[HSE] undercoordinated C site (three Si neighbors, one dangling bond) to which F has been added near the boundary between SiO2 and the polar planes of 4H-SiC (model 3), 0.9 Å into the 4H-SiC from interface 2, the C face, (000-1), of 4H-SiC against SiO2 (remark: one site in one model; the site was built around H, so may be tight; a lower structure may be missing; not checked against measurements): F trapping energy relative to the F interstitial 7.1 Å into 4H-SiC (positive = bound), E_F = E_V of 4H-SiC = 3.48 eV, energy to release F into an interstitial site 7.1 Å into 4H-SiC, Fermi level mid-gap in 4H-SiC = 3.88 eV, binding energy (positive if bound) relative to interstitial F 7.1 Å into the 4H-SiC, Fermi level at the CBM of 4H-SiC = 1.14 eV